Q: What does r²SCAN+rVV10 give for Ba$_{2}$Sr$_{2}$BiSbTe (Pmc2$_{1}$)?
A: The volumetric mass density is 5.00 g/cm³, the energy relative to the most stable decomposition products is 132 meV/atom and the cohesive energy (E$_{coh}$) is 3.67 eV per atom.